Within LDA, Mg₈PbSi₃ (space group Pm3̄m) is found to have a mixing energy relative to Mg₂Pb and Mg₂Si in the Fm3̄m structure of 16.97 meV/atom.